- Co1 Cr1 in Pm3̄m: HSE (remark: doubtful) highest spin magnetic moment among all atomic sites 1.966 μB
- Al4 As4 P1 Sb1 in R3m: SCAN ΔEf -0.37 eV atom⁻¹
- AuCu2Al3 in P4/mmm: optB88-vdW theoretical band gap 0.00 eV
- BeCu2GeS4 in I-4: PET-OMAD-S+D3(BJ) (machine-learned potential) lowest zone-center optical phonon frequency (negative if imaginary) 83.04 cm-1
- Al6P2AsSb3 in P3m1: GGA-PBEsol ΔEf -0.24 eV atom⁻¹
- Cd2 Fe3 Tl1 in P4/mmm: DFT-LDA density of states within about 0.2 eV of the Fermi energy 0.984 states/eV per atom, spin polarization ratio near the Fermi energy -58.14 %, Hill shear modulus 39.71 GPa, VRH Young's modulus 107.4 GPa, elastic constant C11 192.5 GPa, elastic constant C12 69.13 GPa
- Nb1 Se1 in P4/nmm: LAK (remark: doubtful) Fermi-surface average of vF 3.883 10⁵ m/s
- Mn2 S3 in R3̄c, at 3 GPa: PBEsol+DMFT theoretical band gap 0.00 eV
- Ag2 Ba1 Cu2 Eu1 Ge4 in C222: HSE (remark: doubtful: it includes the strain energy of another functional's geometry) ΔEf -0.31 eV atom⁻¹
- C1 O1 S1 in R3m, at 2 GPa: TASK theoretical band gap 5.61 eV
- C10H5FN2 in P-1, at 1.5 GPa: DD-RSH-CAM theoretical direct gap Eg,dir 4.202 eV
- Te4 Ti3 in P6₃/m: HSE V/N 25.9 Å³/atom